Calculations on tetragonal AgLaPF (space group P4/nmm) with HSE06 yield a theoretical smallest direct band-gap energy Eg,dir of 0.48 eV, a theoretical Eg (with SOC) of 0.38 eV and a theoretical smallest same-k valence-to-conduction gap with SOC of 0.45 eV.